TiPd3 [I4/mmm] by vdW-DF3-opt1 -> density of states within about 0.4 eV of the Fermi level 0.649 states/eV per atom
ScIrGa2 [P21/m], Zr replacing Sc (ZrSc), 1 in 8 by PBEsol -> density of states within about 0.4 eV of the Fermi level 0.557 states/eV per atom
Al2B5N5As2 [R3m], P replacing N (PN) (site 4 of 5), 20% P by HSE06 -> density of states within about 0.4 eV of the Fermi level 0.076 states/eV per atom
La4InCl5 [C2/m], neutral La vacancy (VLa) (next to 4 Cl and 2 In), 30-atom cell by PBEsol -> density of states within about 0.4 eV of the Fermi level 0.524 states/eV per atom
NbPt2 [Immm], Pb substituting for Nb, 1 in 9 by r²SCAN+SOC -> density of states within about 0.4 eV of the Fermi level 0.587 states/eV per atom
TiPt4Ni3Si8 [Pm], neutral Ti-on-Ni antisite (site 2 of 3), 32-atom cell by PBEsol -> density of states within about 0.4 eV of the Fermi level 0.432 states/eV per atom
BaIr [P63/mmc] by r²SCAN+SOC -> density of states within about 0.4 eV of the Fermi level 1.134 states/eV per atom
SrLa2Cu3Ag3 [P-62m] by AM05 -> density of states within about 0.4 eV of the Fermi level 0.643 states/eV per atom